Relaxed structures from a DFT study of the recoil ejection of Cl from the surface of Si0.5Ge0.5(100)-(2×1), with one H on each dimer atom, then modified (added HCl: 2.4 per nm²)

They can include metastable forms, forms that only their symmetry keeps from distorting, and reference structures, such as a clean host or a free molecule. Many lattices were held, and may come from another functional. Learned potentials proposed many of the starting structures, and made any amorphous part.

A slab (3 Cl, 28 Ge, 27 H and 28 Si atoms), relaxed in PBEsol with the first 32 atoms held:
86
Lattice="11.0667 0 0 0 11.0667 0 0 0 26.4" pbc="T T F"
H 3.598 0.842 2.015
H 9.121 0.841 2.006
H 4.704 1.916 2.021
H 10.257 1.954 2.036
H 0.807 3.582 2.037
H 6.372 3.599 2.017
H 1.93 4.685 2.029
H 7.483 4.721 2.046
H 9.133 6.326 2.044
H 3.584 6.371 2
H 4.724 7.489 2.036
H 10.237 7.505 2.044
H 0.831 9.102 2.049
H 6.342 9.119 2.042
H 1.928 10.234 2.017
H 7.467 10.225 2.018
Ge 2.767 0 2.959
Ge 8.3 0 2.959
Si 0 2.767 2.959
Ge 5.533 2.767 2.959
Ge 2.767 5.533 2.959
Si 8.3 5.533 2.959
Si 0 8.3 2.959
Si 5.533 8.3 2.959
Si 1.383 1.383 4.343
Ge 6.917 1.383 4.343
Si 4.15 4.15 4.343
Ge 9.683 4.15 4.343
Si 1.383 6.917 4.343
Si 6.917 6.917 4.343
Ge 4.15 9.683 4.343
Ge 9.683 9.683 4.343
Si 2.742 2.804 5.665
Si 0.044 5.512 5.697
Ge 5.579 5.498 5.725
Ge 2.712 8.331 5.748
Si 8.254 8.286 5.687
Si 5.545 11.062 5.717
Ge 0.029 0.007 5.767
Ge 8.288 2.773 5.799
Ge 4.144 1.412 7.039
Ge 9.628 6.857 7.019
Si 9.69 1.374 7.116
Si 1.375 4.12 7.073
Ge 4.195 6.957 7.089
Ge 6.903 9.67 7.135
Si 6.929 4.163 7.203
Si 1.39 9.71 7.198
Si 0.006 2.708 8.407
Ge 2.769 5.56 8.438
Si 2.802 0.064 8.469
Si 8.285 5.55 8.527
Ge 10.999 8.244 8.456
Ge 5.529 2.762 8.566
Si 5.505 8.313 8.557
Ge 8.367 11.058 8.551
Si 1.352 1.36 9.819
Ge 9.776 4.153 9.827
Si 4.054 9.689 9.835
Ge 4.122 4.213 9.949
Ge 1.359 6.904 9.929
Si 6.902 6.93 9.863
Si 9.75 9.649 9.913
Ge 7.003 1.421 9.984
H 4.897 10.484 10.794
H 6.159 0.547 10.957
Ge 2.186 3.239 11.114
Si 0.499 5.033 11.137
Ge 2.231 8.845 11.131
Si 0.494 10.599 11.072
Ge 8.33 8.271 11.248
Ge 8.564 2.691 11.323
Si 5.451 5.716 11.256
H 9.585 1.679 11.931
H 4.525 6.707 11.914
H 9.201 7.316 12.119
H 7.465 9.139 12.207
H 6.213 4.977 12.319
H 7.88 3.472 12.479
H 0.159 10.972 12.491
H 0.09 5.319 12.557
H 2.639 8.526 12.6
Si 2.654 2.581 13.343
Cl 3.669 0.791 13.357
Cl 3.815 3.963 14.321
Cl 0.935 2.326 14.434

A slab (3 Cl, 28 Ge, 27 H and 28 Si atoms), relaxed in RPBE with the first 32 atoms held:
86
Lattice="11.0667 0 0 0 11.0667 0 0 0 26.4" pbc="T T F"
H 3.598 0.842 2.015
H 9.121 0.841 2.006
H 4.704 1.916 2.021
H 10.257 1.954 2.036
H 0.807 3.582 2.037
H 6.372 3.599 2.017
H 1.93 4.685 2.029
H 7.483 4.721 2.046
H 9.133 6.326 2.044
H 3.584 6.371 2
H 4.724 7.489 2.036
H 10.237 7.505 2.044
H 0.831 9.102 2.049
H 6.342 9.119 2.042
H 1.928 10.234 2.017
H 7.467 10.225 2.018
Ge 2.767 0 2.959
Ge 8.3 0 2.959
Si 0 2.767 2.959
Ge 5.533 2.767 2.959
Ge 2.767 5.533 2.959
Si 8.3 5.533 2.959
Si 0 8.3 2.959
Si 5.533 8.3 2.959
Si 1.383 1.383 4.343
Ge 6.917 1.383 4.343
Si 4.15 4.15 4.343
Ge 9.683 4.15 4.343
Si 1.383 6.917 4.343
Si 6.917 6.917 4.343
Ge 4.15 9.683 4.343
Ge 9.683 9.683 4.343
Si 2.742 2.803 5.706
Si 0.051 5.51 5.742
Si 8.255 8.279 5.73
Ge 0.026 0.012 5.813
Ge 5.58 5.495 5.772
Ge 2.71 8.325 5.798
Si 5.542 11.065 5.767
Ge 8.294 2.77 5.86
Ge 4.138 1.411 7.134
Ge 9.63 6.852 7.112
Si 9.702 1.375 7.222
Si 1.374 4.113 7.154
Ge 4.189 6.942 7.193
Ge 6.904 9.668 7.218
Si 6.93 4.166 7.3
Si 1.38 9.709 7.278
Si 0.018 2.708 8.549
Si 2.782 0.058 8.588
Ge 2.761 5.537 8.588
Ge 10.998 8.243 8.598
Ge 5.527 2.769 8.71
Si 8.283 5.548 8.667
Si 5.507 8.307 8.679
Ge 8.374 11.057 8.691
Si 1.366 1.362 9.998
Ge 9.781 4.142 10.018
Si 6.905 6.941 10.028
Si 4.04 9.681 9.963
Ge 1.357 6.892 10.117
Si 9.748 9.644 10.093
Ge 7.008 1.427 10.167
Ge 4.117 4.204 10.161
H 4.878 10.477 10.908
H 6.169 0.553 11.142
Ge 2.24 8.848 11.339
Si 0.485 10.606 11.262
Ge 2.202 3.204 11.408
Si 0.5 5.025 11.373
Si 5.465 5.737 11.454
Ge 8.318 8.282 11.477
Ge 8.556 2.69 11.571
H 4.564 6.724 12.132
H 9.559 1.679 12.209
H 9.164 7.333 12.385
H 7.448 9.149 12.441
H 6.235 5.022 12.518
H 7.897 3.471 12.745
H 0.136 10.988 12.67
H 0.051 5.346 12.77
H 2.671 8.538 12.811
Si 2.683 2.574 13.709
Cl 3.767 0.809 13.812
Cl 3.798 4.029 14.675
Cl 0.954 2.302 14.818
